First-principles data

RhNiCuZn (space group F-43m), (110) surface, 8.2 Å film; hybrid DFT (HSE06); density of states within about 0.2 eV of the Fermi level 0.210 states/eV per atom; spin polarisation near the Fermi level -14.67 %; largest spin moment on one atom 1.049 μB
Cd2HgO3 (space group R-3m), (10-10) surface, 3.9 Å film; DFT (PBEsol); density of states within about 0.2 eV of the Fermi level 0.371 states/eV per atom
MnIr2Al4, (0001) slab, roughly 13 angstroms thick, using the ordered phase's crystallographic axes, outermost aluminum atoms replaced by gallium; HSE03; density of states within about 0.2 eV of the Fermi level 0.326 states/eV per atom; spin polarisation near the Fermi level -40.38 %; largest spin moment on one atom 3.887 μB
Y2InN (space group Cmcm), (001) surface, 7.2 Å film; DFT (r2SCAN); density of states within about 0.2 eV of the Fermi level 0.602 states/eV per atom
tetragonal IrAuSn4 (space group P4/mmm), (101) surface, 11.3 Å thick; DFT (PBEsol); density of states within about 0.2 eV of the Fermi level 0.417 states/eV per atom
IrCo3Ni (space group R3m), (11-20) surface, 3.8 Å film; DFT (LDA); density of states within about 0.2 eV of the Fermi level 1.625 states/eV per atom; spin polarisation near the Fermi level -46.36 %; largest spin moment on one atom 1.907 μB
Sr2PdAl (space group R3m); HSE03; density of states within about 0.2 eV of the Fermi level 0.727 states/eV per atom; mean Fermi velocity 4.634 10⁵ m/s
Ir2RhAl8, (001) slab, roughly 11 angstroms thick, using the ordered phase's crystallographic axes, outermost aluminum atoms replaced by platinum; DFT (PBEsol); density of states within about 0.2 eV of the Fermi level 0.528 states/eV per atom